Relaxed structures from a DFT study of I on Se's site in Zn4SeS3 (P-43m)

They can include metastable forms and reference structures, such as a clean host or a free molecule. Learned potentials proposed many of the starting structures, and made any amorphous part.

A periodic cell (IS18Se5Zn24, net moment 1 μB), relaxed in DD-RSH-CAM:
48
Lattice="-5.4591 -5.4591 5.4591 -5.4591 5.4591 5.4591 -5.4591 0 -10.9182" pbc="T T T"
Zn -6.921 1.464 -6.902
Se -5.489 0.039 -5.507
S -8.167 -2.692 -5.446
S -8.184 2.715 -5.348
Zn -6.833 -1.349 -4.059
Zn -9.393 -3.96 -3.957
Zn -12.364 -1.424 -4.009
Zn -9.535 1.359 -4.042
S -2.767 0.005 -2.772
S -10.871 -2.713 -2.718
S -5.464 -2.716 -2.738
S -8.177 0.001 -2.709
S -10.885 2.728 -2.712
S -5.457 2.73 -2.722
Zn -6.836 -4.037 -1.376
Zn -9.499 -1.38 -1.373
Zn -4.088 -1.37 -1.411
Zn -12.3 1.433 -1.373
Zn -6.85 1.405 -1.389
Zn -9.525 4.09 -1.385
S -8.178 -2.718 0.013
Se -10.921 0.008 0.008
Se -5.428 0.037 0.011
S -8.208 2.732 -0.02
Zn -9.556 -4.046 1.364
Zn -12.297 -1.385 1.421
Zn -6.858 -1.347 1.376
Zn -9.524 1.412 1.396
Zn -4.028 1.455 1.441
Zn -6.889 4.069 1.368
S -5.473 -2.691 2.71
S -8.208 0.004 2.72
S -2.742 -0.044 2.731
S -5.57 2.713 2.71
S -13.618 0.008 2.76
Zn -6.965 -3.965 3.925
Zn -9.536 -1.382 4.047
Zn -4.083 -1.396 4.084
Zn -6.873 1.363 4.072
I -5.35 5.343 5.345
S -8.19 -2.717 5.413
S -8.217 2.73 5.412
Se -10.918 0.004 5.467
Se -5.488 -0.025 5.485
Zn -9.543 1.437 6.843
Zn -6.973 3.907 6.962
S -8.173 0.125 8.172
Zn -8.985 -1.927 8.98

A periodic cell (IS18Se5Zn24, charge -1), relaxed in DD-RSH-CAM with forces of up to 0.13 eV/Å left:
48
Lattice="-5.4591 -5.4591 5.4591 -5.4591 5.4591 5.4591 -5.4591 0 -10.9182" pbc="T T T"
Zn -6.948 -1.486 -9.379
Zn -9.514 -1.394 -6.861
Zn -6.835 1.318 -6.817
S -8.154 -2.754 -5.625
Se -10.899 0.007 -5.451
S -8.177 2.715 -5.501
I -10.814 -5.351 -5.356
Se -5.539 -0.104 -5.363
Zn -9.514 1.467 -4.063
Zn -4.107 1.324 -4.041
Zn -7.008 -1.578 -3.839
Zn -8.891 -3.422 -3.442
S -11.08 -2.749 -2.73
S -2.692 -0.004 -2.701
S -8.176 0.165 -2.72
S -10.934 2.706 -2.702
Zn -7.087 -3.794 -1.624
Zn -9.322 -1.565 -1.555
Zn -4.002 -1.391 -1.368
Zn -12.279 1.3 -1.4
Zn -6.851 1.506 -1.398
Zn -9.542 4.033 -1.337
Se -10.827 -0.098 -0.078
Se -5.476 0 -0.027
S -8.173 2.733 0.056
S -8.209 -2.739 0.183
Zn -6.832 4.127 1.348
Zn -12.274 -1.421 1.363
Zn -6.855 -1.369 1.431
Zn -9.495 1.329 1.363
Zn -4.089 1.404 1.359
S -10.875 -2.722 2.726
S -5.439 -2.709 2.714
S -13.667 -0.189 2.716
S -2.775 0.027 2.712
S -10.724 2.719 2.734
S -5.475 2.751 2.7
S -8.153 0.015 2.771
Zn -6.95 -3.925 3.967
Zn -9.586 -1.315 4.058
Zn -6.834 1.413 4.074
Se -11.04 0.118 5.342
S -8.25 -2.684 5.43
S -8.16 2.726 5.489
Zn -6.879 -1.397 6.83
Zn -9.592 1.373 6.789
S -8.223 0.015 8.117
Zn -9.411 -1.49 9.398

A periodic cell (IS18Se5Zn24, charge -3), relaxed in DD-RSH-CAM:
48
Lattice="-5.4591 -5.4591 5.4591 -5.4591 5.4591 5.4591 -5.4591 0 -10.9182" pbc="T T T"
Zn -6.901 1.339 -6.933
Zn -9.573 -1.419 -6.715
S -8.1 -2.704 -5.454
Se -5.39 0.015 -5.518
S -8.264 2.585 -5.479
Zn -9.601 1.3 -4.079
Zn -6.792 -1.359 -4.041
Zn -8.915 -3.564 -3.421
S -11.037 -2.756 -2.766
S -2.773 -0.044 -2.76
S -5.535 2.699 -2.775
S -8.133 0.064 -2.742
S -10.938 2.661 -2.73
Zn -7.189 -3.685 -1.605
Zn -9.157 -1.761 -1.61
Zn -9.514 4.001 -1.472
Zn -12.307 1.34 -1.359
Zn -6.827 1.39 -1.351
Zn -4.079 -1.335 -1.326
Se -10.823 -0.138 -0.139
I -16.298 -0.005 0.011
S -8.244 2.686 -0.036
Se -5.347 0.144 0.119
S -8.122 -2.625 0.353
Zn -12.31 -1.501 1.21
Zn -9.589 1.356 1.336
Zn -6.931 4.068 1.307
Zn -9.537 -4.05 1.445
Zn -6.778 -1.206 1.538
Zn -3.781 1.738 1.603
S -13.599 -0.265 2.629
S -5.426 -2.673 2.739
S -5.77 2.72 2.75
S -10.801 2.792 2.714
S -2.793 -0.137 2.772
S -8.271 0.078 2.763
Zn -3.615 3.476 3.42
Zn -6.907 -4.024 3.859
Zn -9.705 -1.307 3.958
Zn -6.925 1.356 4.168
S -8.281 -2.709 5.093
Se -11.115 0.116 5.338
S -8.26 2.733 5.487
Se -5.634 -0.139 5.586
Zn -9.654 1.394 6.794
Zn -7.33 -1.728 7.033
Zn -6.954 3.937 6.954
S -8.3 0.191 8.196

A periodic cell (IS18Se5Zn24, charge -2, net moment 1 μB), relaxed in DD-RSH-CAM with forces of up to 0.15 eV/Å left:
48
Lattice="-5.4591 -5.4591 5.4591 -5.4591 5.4591 5.4591 -5.4591 0 -10.9182" pbc="T T T"
Zn -9.513 -1.402 -6.843
Zn -6.866 1.328 -6.838
S -8.147 -2.728 -5.559
Se -5.497 -0.068 -5.393
Se -10.929 -0.012 -5.442
S -8.179 2.669 -5.435
Zn -9.528 1.413 -4.044
Zn -4.108 1.369 -4.025
Zn -12.351 3.977 -3.975
Zn -6.948 -1.52 -3.886
Zn -8.925 -3.453 -3.44
S -11.077 -2.731 -2.728
S -2.727 0.021 -2.707
S -8.161 0.123 -2.693
S -10.933 2.682 -2.702
S -5.457 2.731 -2.717
Zn -7.16 -3.699 -1.651
Zn -9.322 -1.593 -1.533
Zn -12.297 1.325 -1.374
Zn -9.549 4.021 -1.37
Zn -4.015 -1.341 -1.335
Zn -6.831 1.457 -1.349
Se -10.839 -0.09 -0.061
I -16.222 0.007 0.003
S -8.206 2.721 0.028
Se -5.397 0.078 0.071
S -8.191 -2.681 0.241
Zn -6.896 4.146 1.328
Zn -12.292 -1.427 1.362
Zn -9.519 1.356 1.381
Zn -6.822 -1.306 1.468
Zn -3.968 1.564 1.513
S -5.444 -2.694 2.732
S -13.659 -0.201 2.723
S -2.74 -0.045 2.721
S -5.65 2.76 2.708
S -8.204 0.022 2.779
S -10.734 2.767 2.752
Zn -3.567 3.523 3.489
Zn -6.902 -3.977 3.985
Zn -9.625 -1.316 4.059
Zn -6.894 1.407 4.105
S -8.231 -2.675 5.348
Se -11.081 0.138 5.331
S -8.199 2.737 5.5
Zn -9.631 1.394 6.788
Zn -6.962 -1.413 6.859
S -8.232 0.111 8.122
